First-principles data

Q: What does PBEsol give for Ta_Hf in Ni₂TiHfGe₄ in P4mm (1 in 4)?
A: The average DOS within approximately ±0.4 eV of the Fermi level is 0.655 states/eV per atom.

Q: What does r2SCAN give for Mo substituting for Ta (site 1 of 2) in Ta2NbVO10 in Amm2 (1 in 4)?
A: The lattice constant a is 6.969 angstrom, the lattice constant b is 6.989 angstrom, the lattice parameter c is 9.253 angstrom, the average bond length at the dopant site (5 nearest neighbors) is 1.862 angstrom and the change in average atomic volume is -1.057 %.